Simulation summary

mono-Br-terminated Si(111), one Br per top-layer Si, etch step (*Si)3SiBr + Br(g) → (*Si)2SiBr2 + *Si• (Br• breaking the Si-Si back bond), 1.15 nm² cell by r2SCAN+rVV10 (remark: without the halogen atom's spin-orbit coupling) → ZPE correction to the adsorption energy before reaction 0 eV
low-density a-InGaZnO4 (ρ = 5.24 g/cm³), Zn atom (bonded to 4 O at 1.91 to 2.03 Å), defect-free, quenched sample 2 by LAK on r2SCAN geometries (remark: such values missed their lab check; a learned potential made the glass) → C_Q (e²qQ/h) of ⁶⁷Zn 20.2 MHz
a-In-Zn-O (cation ratio In:Zn = 2:1), O atom (bonded to 3 In and 1 Zn; 2.75 Å from the defect) at an O vacancy holding one H (charge -1; as H on metal; the missing O was bonded to 3 In and 1 Zn; nearest metals Zn at 1.8 Å, In at 1.8 Å, In at 2.2 Å, Zn at 2.9 Å and In at 3.2 Å) by r2SCAN meta-GGA (remark: not checked against measurements; a learned potential made the glass; it may ionize in a larger cell; metals trap two of the electrons, and in HSE06 such forms are almost never as stable as charge +1; without the cell's charged background, about 0.2 eV higher per unit of positive charge; with the core hole its sign may differ) → initial-state O 1s core-level binding energy shift relative to the O average in the defect-free film 0.00 eV, O 1s BE shift (initial state only, same atom, defective minus pristine) 0.06 eV
MoO2Cl adsorbate on Mo(111) by detailed balance with unit sticking on r2SCAN+rVV10//rev-vdW-DF2 (remark: the same calculation in rev-vdW-DF2 missed its lab check on binding energies) → desorption rate constant at 200 °C, log10(k/s⁻¹) -59.6, desorption rate constant at 300 °C, log10(k/s⁻¹) -45.8, desorption rate constant at 400 °C, log10(k/s⁻¹) -36.2
OH adsorbed on TiN(111), with a full layer of O in the places of the next N, and H on one O in three, coverage 1.08 per nm², intact by vdW-DF2 (remark: not checked against measurements; an idealized termination; at best metastable, as a reacted form is lower in r2SCAN+rVV10; a bond of the surface opens) → electronic adsorption energy ΔE_ads, exothermic negative -3.63 eV
methylated amorphous SiO2 (a model of SiOCH), with 2.8 Si-CH3 and 1.4 OH per nm², reaction OH* + APTES → C9H22NO3Si* + H2O (APTES = (3-aminopropyl)triethoxysilane), 1.45 nm² cell, gas at 10 Pa by transition-state theory on HSE06-D3(BJ)//r2SCAN+rVV10 (remark: r2SCAN+rVV10 missed its lab check on sticking probabilities; one patch of a glass that a learned potential made; the slab may have a lower form; with estimated vibrations) → lg(r_net / s⁻¹) per site, competing pathways excluded, T = 150 °C -8.9, lg(r_net / s⁻¹) per site, competing pathways excluded, T = 250 °C -7.9, lg(r_net / s⁻¹) per site, competing pathways excluded, T = 350 °C -7.6, lg(r_net / s⁻¹) per site, competing pathways excluded, T = 450 °C -7.3
a-InGaZnO (In:Ga:Zn = 2:2:1), O atom (bonded to 2 In, 1 Ga and 1 Zn; 3.12 Å from the defect) at interstitial H (charge -1; as a hydroxyl; nearest metals Ga at 2.3 Å, In at 2.6 Å, In at 2.7 Å, Ga at 2.7 Å and In at 2.9 Å) by HSE06 on r2SCAN geometries (remark: such values missed their lab check; a learned potential made the glass; the structure isn't a minimum in HSE06; metals trap two of the electrons, and in HSE06 such forms are almost never as stable as charge +1) → oxygen-17 quadrupolar coupling C_Q -1.52 MHz
Sr2HfO4 member of the Ruddlesden-Popper homologous series, (001) film at 0% biaxial strain, space group P42/ncm by HSE06 on r2SCAN+rVV10 geometries (remark: not checked against measurements) → computed energy gap 5.43 eV
BN (F-43m), interstitial N, charge 0, spin 1/2, about D2 symmetry by HSE06 hybrid DFT → integrated spin density summed over all B sites 0.09 electrons, integrated spin density summed over all N sites 0.91 electrons
silicon-alloyed rutile TiO2 containing 1 Si in place of Ti per 8 formula units, (110) film clamped to the lattice of RuO2, space group P1 by r2SCAN+rVV10 (remark: not checked against measurements; for one orientation of the dopants) → average Ti–ligand bond length 1.957 Å, shortest Ti bond length 1.833 Å, effective coordination number of Ti 5.6, max. Ti displacement from ideal site 0.20 Å, average Si–ligand bond length 1.829 Å, shortest Si bond length 1.798 Å
a-InGaZnO (In:Ga:Zn = 4:2:3), O atom (bonded to 3 In and 1 Zn; 3.19 Å from the defect) at an O vacancy holding two H (charge +2; as one H on metal and a hydroxyl; the missing O was bonded to 3 In; nearest metals In at 2.1 Å, In at 2.5 Å, Zn at 2.8 Å, In at 2.9 Å and Zn at 3.4 Å) by HSE06 on r2SCAN geometries (remark: such values missed their lab check; a learned potential made the glass) → oxygen-17 quadrupolar coupling C_Q -1.32 MHz
oxygen vacancy with incorporated chlorine near the interface between amorphous Al2O3 and the amorphous In3GaZn2O8 beneath it, 0.4 Å into the amorphous Al2O3 from interface 1 by r2SCAN meta-GGA (remark: one site in one model; shallow levels aren't counted) → thermodynamically stable charge state for all Fermi levels in the gap of amorphous In3GaZn2O8 1 e
formation of IrF5 and SiCl3F from IrF6 and SiCl3 via gas-phase abstraction by PBE0-D3(BJ)//ωB97X-D3(BJ) (remark: the same calculation in ωB97M-V missed its lab check on transition metals' reaction enthalpies; a ground state's spin is unsure; strong spin-orbit coupling is left out) → ΔrH(298 K) -290.2 kJ/mol
4H-SiC, Cl_C-V_Si complex, 4H polytype, charge -1, on the Si site with 4 C at 1.88 to 1.89 Å and the C site with 4 Si at 1.88 to 1.90 Å, atom: C with 3 Si at 1.78 to 1.79 Å, 2.1 Å from the defect by r2SCAN ΔSCF (remark: such values missed their lab check) → C 1s XPS chemical shift vs. the equivalent site in the defect-free crystal -2.27 eV, ΔEB(C 1s) relative to the perfect-crystal C site average -2.29 eV, initial-state C 1s binding-energy shift with respect to the corresponding site in the pristine crystal -2.06 eV, core-hole screening component of the carbon 1s XPS chemical shift vs. the same crystallographic site in the defect-free crystal -0.21 eV
distorted cubic TaN(100) without adsorbates, surface Ta atom (bonded to 5 N, and to F of the adsorbate; 0.5 Å below the adsorbate-free surface's top heavy atom) beside reacted HF (split into F (on Ta) and H (on Ta)), coverage 0.65 per nm² by PBEsol ΔSCF on r2SCAN+rVV10 geometries (remark: its lab check passed, but had no case like this; the thin slab distorts; the surface is metastable, as it has a lower form; the slab is probably too thin, so it may be 0.4 eV off; its calibration, in a metal, may not carry over; other products may be lower) → Ta 4f7/2 XPS peak position on a Fermi-referenced binding-energy scale calibrated with one measured line 24.12 eV
Ga2O3 with an amorphous structure, H atom (neighbours Ga at 1.71 Å (which has 4 O), Ga at 1.77 Å (4 O); nearest O at 2.65 and 2.66 Å) at an O vacancy holding one H (charge +1; as H on metal; the missing O was bonded to 3 Ga; nearest metals Ga at 1.7 Å, Ga at 1.9 Å, Ga at 2.5 Å, Ga at 3.1 Å and Ga at 3.5 Å) by r2SCAN meta-GGA (remark: such values missed their lab check, which had only other elements; a learned potential made the glass) → ²H quadrupolar coupling constant (C_Q) 0.063 MHz, quadrupolar asymmetry 0.38
polar orthorhombic (Pca21) HfO2 with Er on 12.5% of the cation sites and compensating vacancies on 3.12% of the O sites, stress-free, one quasi-random Hf28Er4O62 cell by DFT-LDA (remark: not checked against measurements) → lattice parameter a 5.185 Å, lattice constant b 5.013 Å, c 5.057 Å
gas-phase reaction SiF2I2 → SiF2I + I by a collision-limit estimate on PBE0-D3(BJ) with Lindemann falloff (remark: not checked against measurements) → log₁₀ kub (s⁻¹), upper bound at T = 300 °C and p(N2) = 100 Pa -12.0
an isolated pair of neutral Cu and Y atoms, lowest electronic state found, spin-unrestricted by scalar-relativistic r2SCAN → Nα − Nβ at R = 1.2 Å 2, Nα − Nβ at R = 1.3 Å 2, Nα − Nβ at R = 1.4 Å 2, Nα − Nβ at R = 1.5 Å 2, Nα − Nβ at R = 1.6 Å 2, Nα − Nβ at R = 1.8 Å 2
clean Si(001)-2×1, reaction Si2H6(g) → Si2H5* + H* (dissociative adsorption; Si2H5 goes to the Ga atom and H to the Si atom) at the two atoms of one dimer (bare Si and bare Ga), 2.36 nm² cell by transition-state theory on RPBE//r2SCAN+rVV10 (remark: r2SCAN+rVV10 missed its lab check on barriers; one fragment hasn't reached its own site) → log10 of the reaction rate per free site in s⁻¹ from the gas at 1 Torr and 400 °C -2.3, log10 of the reaction rate per free site in s⁻¹ from the gas at 1 Torr and 600 °C -1.3, log10 of the reaction rate per free site in s⁻¹ from the gas at 1 Torr and 800 °C -0.5, log10 of the reaction rate per free site in s⁻¹ from the gas at 1 Torr and 1000 °C 0.0
dipolar dissociation (DD) channel e⁻ + AlH3(CO) → H⁻ + [AlH2(CO)]⁺ + e⁻ (gas phase) by ωB97M-V//ωB97X-D3(BJ) (remark: not checked against measurements) → thermodynamic threshold (T = 0 K) 9.32 eV
atomic H adsorbed on Rh(111) precovered with 7.9 CO per nm², 1.01 nm² cell by r2SCAN+rVV10//rev-vdW-DF2 (remark: the same calculation in rev-vdW-DF2 missed its lab check on clean surfaces; the slab's lower magnetic state isn't used) → formation energy E_f with respect to gaseous H2 -0.46 eV, change in E_ads with respect to the pristine surface (positive = less strongly bound) 0.17 eV
monoclinic InAl7N8 (Cm), Fe_i, an ordered alloy by r2SCAN with HSE06 band edges (remark: a lower state may be missing; such peaks were too low in GaN) → peak emission energy Eem for hole capture at charge 0 (if radiative) 2.77 eV
interstitial oxygen near the interfaces of a HfO2/SiO2 bilayer dielectric on Si(001), 3.5 Å into the Si from interface 1, the upper (001) face of Si against SiO2, bonded to 2 Si at charge 0 by HSE06 hybrid DFT (remark: one site in one model; shallow levels aren't counted) → equilibrium charge state for any Fermi level position in the Si gap 0.00 e
pristine RuAl(110), C atom (bonded to 2 F, and to 2 Ru of the surface) of intact adsorbed CF2, coverage 1.00 per nm² by r2SCAN ΔSCF on r2SCAN+rVV10 geometries (remark: not checked against measurements; at best metastable, as a reacted form is lower) → C 1s CLS relative to C coordinated to 2 F in an isolated CF2 molecule, with the pre-adsorption surface work function added -6.72 eV, initial-state C 1s binding energy shift (vs. C bound to 2 F in gaseous CF2, work function of the adsorbate-free surface added) -0.96 eV, final-state (FS) term of the C 1s CLS (ref. C bound to 2 F in CF2 gas, adsorbate-free surface WF added) -5.76 eV
p-OSG (SiCOH) with 2 CH3 per 3 Si (cell composition Si27C18O45H54), one CO molecule by rev-vdW-DF2 on r2SCAN+rVV10 geometries (remark: not checked against measurements; the glass is a bond-switching model; in some cells what the saddle joins is unconfirmed, or a lower path may be missing, or the top is approximate, as no saddle converged, or the gas only turns or shifts at the saddle) → median of ETS − E_gas for permeation over 5 cells (TS: highest point of the easiest path through the glass, gas: free-gas reference state) -0.12 eV, 5-cell median of the bottleneck energy on the easiest diffusion path through the glass, relative to the most stable site 0.10 eV
the gas-phase reaction Al(CH3CH(CH2)CH3)2Br → AlH(CH3CH(CH2)CH3)Br + CH3C(CH2)CH3 by PBE0-D3(BJ) (remark: the same calculation in ωB97M-V missed its lab check) → ΔrH(298 K) 119.9 kJ/mol, ΔS_rxn (298 K, 1 bar) 179 J/(mol K)
dissociation of SnBrI2 into SnBrI and I in the gas phase by CCSD(T)//ωB97X-D3(BJ) (remark: not checked against measurements) → bond dissociation energy D_0 0.87 eV
wurtzite AlN, Sb_Al, charge +2, no free-carrier scattering, 1e20 defects/cm³, averaged over directions by HSE06 (partly with r2SCAN force constants) + T-matrix and Boltzmann transport (remark: the same calculation in r2SCAN missed its lab check on dopants that give free carriers) → LTC at 300 K with the defect modelled solely by its mass difference ΔM 139 W/mK
V_O in a-In-Ga-Zn-O (In:Ga:Zn = 3:1:2), 168-atom sample no. 6 by DD-PBE0 + transition-state theory with r2SCAN prefactors (remark: a learned potential made the glass; not checked against measurements; corrected for the glass's own relaxation; a lower path may be missing) → log₁₀(D / cm² s⁻¹) at 200 °C for EF = E_CBM, including trapping at q = 0 -16.5
hexagonal Zr2NiP2 (P6_3/mmc), r2SCAN structure by LAK + Boltzmann transport with a constant mean free path (remark: not checked against measurements) → orbital MR (B ⊥ I, Bλ = 100 T nm, three-axis average) 2.9 %, orbital MR (B ⊥ I, Bλ = 1000 T nm, three-axis average) 80 %, orbital magnetoresistance with field parallel to current (average of three axes, B times mean free path = 100 T nm) 1.2 %, orbital magnetoresistance with field parallel to current (average of three axes, B times mean free path = 1000 T nm) 14 %
amorphous Ga-Zn oxide (Ga:Zn = 1:5), Zn atom (with a share of the trapped electrons; neighbours O at 1.94 and 2.00 Å; nearest metal Zn at 2.43 Å; 2.22 Å from the defect) at an O vacancy holding one H (charge -1; as H on metal; the missing O was bonded to 4 Zn; nearest metals Zn at 1.7 Å, Zn at 2.1 Å, Zn at 2.2 Å, Zn at 2.7 Å and Ga at 3.1 Å) by LAK ΔSCF on r2SCAN geometries (remark: not checked against measurements; a learned potential made the glass; it may ionize in a larger cell; metals trap two of the electrons, and in HSE06 such forms are almost never as stable as charge +1; without the cell's charged background, about 0.2 eV higher per unit of positive charge) → ΔBE(Zn 2p) relative to the Zn mean in the defect-free film -0.55 eV